formula; symmetry; case; theory; result
H4NiO2Br2; C2/m; -; DFT (PBEsol); "density 3.310 g/cm3; mean NN distance 1.389 Å; lattice constant a 8.939 Å; b-axis length 8.508 Å; length of lattice vector c 3.663 Å; conventional unit-cell parameter β 113.6 degrees"
Ba2CaS4Sr; No. 10; -; r2SCAN meta-GGA; "density 3.783 g/cm3; mean NN distance 3.022 Å; lattice constant a 7.520 Å; b-axis length 4.344 Å; length of lattice vector c 7.557 Å; conventional unit-cell parameter β 109.4 degrees"
GdPd2In; Fm-3m; +2% biaxial strain in the (001) plane; DFT (PBEsol); "density 10.42 g/cm3; mean NN distance 2.929 Å; minimum first-shell distance around In 2.929 Å; d_max from In to its first coordination shell 2.929 Å; strain perpendicular to the (001) plane -2.552 %"
CN2V3; No. 71; -; r2SCAN meta-GGA; "density 6.112 g/cm3; mean NN distance 2.025 Å; lattice constant a 2.908 Å; b-axis length 4.093 Å; length of lattice vector c 8.803 Å; mean bond length between the V site and its 6 nearest neighbours 2.060 Å"
RhSi2; No. 225; -; r2SCAN meta-GGA; "density 5.881 g/cm3; mean NN distance 2.443 Å; lattice constant a 5.643 Å; mean bond length between the Rh site and its 8 nearest neighbours 2.443 Å"
Pd3Pt; No. 187; -; r2SCAN meta-GGA; "density 14.16 g/cm3; mean NN distance 2.739 Å; lattice constant a 2.739 Å; length of lattice vector c 9.283 Å; mean bond length between the Pd site and its 12 nearest neighbours 2.772 Å"
Ba2O5Y2; No. 46; -; HSE06 hybrid DFT; "density 5.324 g/cm3; mean NN distance 2.275 Å; lattice constant a 16.69 Å; b-axis length 6.403 Å; length of lattice vector c 6.216 Å; avg. distance from Y to its 4 NNs 2.191 Å"
Tl4SiGe3P4; Cm; -; r2SCAN meta-GGA; "density 6.402 g/cm3; mean NN distance 2.487 Å; lattice constant a 20.78 Å; b-axis length 4.151 Å; length of lattice vector c 7.189 Å; conventional unit-cell parameter β 96.62 degrees"